DFT results

Compound	Method	Remark	Result
RuP2(010) deposited on AlF3(10-11)	r2SCAN+rVV10 with HSE06 band edges	-	valence offset (film less substrate) 5.75 eV; conduction offset (film less substrate) -3.95 eV
CsCuO(100) deposited on BaHCl(001)	r2SCAN+rVV10 with HSE06 band edges	-	valence offset (film less substrate) 1.35 eV; conduction offset (film less substrate) -0.899 eV
rhombohedral GeTe(11-20) deposited on Cs2SnCl6(110)	r2SCAN+rVV10 with HSE06 band edges	-	valence offset (film less substrate) 3.55 eV; conduction offset (film less substrate) 0.334 eV
Nb(110)/KDyS2(10-14) interface	r2SCAN+rVV10	-	shortest distance across 2.53 Å; interface dipole 1.99 eV
Fm-3m Al(100) on Amm2 KNbO3(100), fit 2	r2SCAN+rVV10 with HSE06 band edges	this method failed a lab check: a barrier's change between two metals on one substrate	electron barrier -0.0425 eV; hole barrier 3.33 eV
GaF3(10-14) deposited on CsF(110)	r2SCAN+rVV10 with HSE06 band edges	-	valence offset (film less substrate) -4.63 eV; conduction offset (film less substrate) -4.21 eV
cubic ZrO2(111) deposited on Cu2MgSiS4(010)	r2SCAN+rVV10 with HSE06 band edges	-	valence offset (film less substrate) -2.50 eV; conduction offset (film less substrate) -0.610 eV
RbCl(110) deposited on CuGaSe2(110)	r2SCAN+rVV10 with HSE06 band edges	-	valence offset (film less substrate) -2.83 eV; conduction offset (film less substrate) 2.10 eV
P63/mmc Li3As(0001) on Fm-3m Tl2PtCl6(111)	r2SCAN+rVV10	-	work of separation 0.733 J/m²; shortest distance across 2.23 Å; interface dipole -2.33 eV
Mn2Au(001)/RuGe(100) interface	r2SCAN+rVV10	this method failed a lab check: work of separation	work of separation 3.66 J/m²
Sr3Nb/amorphous ZrO2 interface	DFT (r2SCAN)	a learned potential made the glass	work function of the parted electrode 2.74 eV
Fm-3m Al(111) on C2/c Bi2Se3O10(110)	r2SCAN+rVV10	this method failed a lab check: work of separation	work of separation 2.55 J/m²
Nb(100)/SrWO4(001) interface	r2SCAN+rVV10	-	shortest distance across 1.96 Å; interface dipole 0.423 eV
FeNi(100)/cubic GaN(110) interface	r2SCAN+rVV10	-	shortest distance across 1.92 Å; interface dipole -0.432 eV
Lu2SiO5(10-1) deposited on TiO2(110) [P42/mnm]	r2SCAN+rVV10 with HSE06 band edges	-	valence offset (film less substrate) -0.883 eV; conduction offset (film less substrate) 2.26 eV
Fd-3m C(100) on Amm2 BaTiO3(100)	r2SCAN+rVV10	-	shortest distance across 1.43 Å
NdPdBi(110)/GaAs(110) interface	r2SCAN+rVV10	-	work of separation 1.00 J/m²; shortest distance across 2.48 Å; interface dipole -1.24 eV
Mg(10-10)/hexagonal GaN(10-10) interface	r2SCAN+rVV10	this method failed a lab check: work of separation	work of separation 2.20 J/m²
Ta2Se(001)/Bi2SiO5(100) interface	r2SCAN+rVV10	-	shortest distance across 3.15 Å; interface dipole -0.162 eV
4H-SiC/amorphous PYO4 interface	r2SCAN with hybrid band edges	a learned potential made the glass; this method failed a lab check: barrier for electrons	electron barrier 2.54 eV
PtCoO2(11-20)/TiN(100) interface	r2SCAN+rVV10	-	work of separation 2.35 J/m²; shortest distance across 1.91 Å; contact potential 2.07 eV
Pn-3m Cu2O(110) on P-4m2 CdZnTe2(001) [zincblende (100)]	r2SCAN+rVV10 with HSE06 band edges	-	valence offset (film less substrate) -0.0232 eV; conduction offset (film less substrate) 0.400 eV
film of Ni3P(110) on rhombohedral GeTe(11-20)	r2SCAN+rVV10 with HSE06 band edges	this method failed a lab check: a barrier's change between two metals on one substrate	electron barrier 0.798 eV
PbSe(100) deposited on As2Te3(201), lattice match 2	r2SCAN+rVV10 with HSE06 band edges	-	valence offset (film less substrate) 0.429 eV; conduction offset (film less substrate) 0.0749 eV